Calculated properties

KLa2NaO12Sn4 (Pmm2) by PW91 (remark: doubtful: it includes the strain energy of another functional's geometry) => enthalpy of mixing ΔH_mix from the Amm2 end members KLaSn2O6 and NaLaSn2O6 0.419 meV/atom